Task: estimate the r2SCAN+rVV10 result for trigonal ordered ZnI0.5Cl0.5 (space group P3m1).
Answer: heat of formation -0.62 eV per atom